Calculated properties

At the r²SCAN+rVV10 level, Ba2Sr2Bi2S (I4/mmm) shows an average Ba Bader charge of 1.34 e, an average Sr Bader charge of 1.40 e, an average Bi Bader charge of -1.96 e and an average S Bader charge of -1.54 e.